Al$_{4}$GaP$_{4}$Sb (R3m) | DFT (r2SCAN) | volume per atom 22 Å³/atom
In$_{2}$AsPS$_{6}$ (Imm2) | DFT (r2SCAN) | volume per atom 26 Å³/atom